Simulation summary

Crystal & Symmetry & Case & Theory & Remark & Result \\
\hline
cubic yttrium oxide & Ia-3 & Ti-on-Y substitution complexed with a missing Y atom (Ti$_\text{Y}$–v$_\text{Y}$), most stable configuration on the diffusion path & DFT-PBEsol & a rival form or path lies close; not checked against measurements & defect relaxation volume in charge state -2 at E$_{F}$ = E$_{VBM}$ -3.6 Å³; relaxation volume of the defect with charge -2, electron chemical potential at the CBM -11.8 Å³ \\
alpha-quartz silica & - & interstitial As atom (As$_\text{i}$), most stable configuration on the diffusion path & DFT-HSE06 & a rival form or path lies close; depends on the cell's size; not checked against measurements & defect relaxation volume in charge state -1 at E$_{F}$ = E$_{VBM}$ 35.7 Å³; relaxation volume of the defect with charge -1, electron chemical potential at the CBM 18.9 Å³ \\
w-aluminum nitride & - & missing Al atom complexed with an interstitial H atom (v$_\text{Al}$–H$_\text{i}$), ground-state structure at each charge state q & DFT-r2SCAN & not checked against measurements & defect relaxation volume in charge state -2 at E$_{F}$ = E$_{VBM}$ 4.2 Å³; relaxation volume of the defect with charge -2, electron chemical potential at the CBM -9.3 Å³; strain derivative of the defect formation energy, dE_f/dε, for biaxial tension in the (001) plane, q = -2, E$_{F}$ at the VBM -312 meV/%; strain sensitivity of the defect formation energy under [100] uniaxial tensile stress, signed minimum over orientations (q = -2, Fermi level at VBM) -120 meV/%; max. dE_f/dε over orientations (uniaxial stress ∥ [100], tensile ε > 0, q = -2, E$_{F}$ = E$_{VBM}$) -107 meV/% \\
MnP-type NiSi & Pnma & Pd on Ni's site & RPBE & not checked against measurements & trace of the relaxation volume tensor 6.3 Å³; rate of change of formation energy with (001) in-plane biaxial tensile strain -62 meV/%; ∂E$_{form}$/∂ε for [100] uniaxial loading with free lateral relaxation, tensile strain positive -25 meV/% \\
CuAl$_{2}$ (copper dialuminide) & I4/mcm & bound I–vacancy pair, with the vacancy on the Al site,, I with 4 Cu and 11 Al neighbors & DFT-r2SCAN & rough, from a coarse k-mesh & trace of the relaxation volume tensor 16.6 Å³ \\
4H-silicon carbide & P6$_{3}$mc & N-on-C substitution complexed with a missing C atom (N$_\text{C}$–v$_\text{C}$), ground-state structure at each charge state q & DD-r2SCAN & not checked against measurements & defect relaxation volume in charge state -1 at E$_{F}$ = E$_{VBM}$ -1.4 Å³; relaxation volume of the defect with charge -1, electron chemical potential at the CBM -1.9 Å³; strain derivative of the defect formation energy, dE_f/dε, for biaxial tension in the (001) plane, q = -1, E$_{F}$ at the VBM 264 meV/%; strain sensitivity of the defect formation energy under [100] uniaxial tensile stress, signed minimum over orientations (q = -1, Fermi level at VBM) -65 meV/%; max. dE_f/dε over orientations (uniaxial stress ∥ [100], tensile ε > 0, q = -1, E$_{F}$ = E$_{VBM}$) 190 meV/% \\
monoclinic zirconia & P2$_{1}$/c & interstitial Cr atom (Cr$_\text{i}$), most stable configuration on the diffusion path & DFT-PBEsol & a rival form or path lies close; not checked against measurements & defect relaxation volume in charge state +3 at E$_{F}$ = E$_{VBM}$ 6.1 Å³; relaxation volume of the defect with charge +3, electron chemical potential at the CBM 8.9 Å³ \\
monoclinic hafnium oxide & - & N-on-O substitution complexed with a missing O atom (N$_\text{O}$–v$_\text{O}$), ground-state structure at each charge state q & DD-r2SCAN & not checked against measurements & V$_{rel}$ (q = 0) 0.7 Å³ \\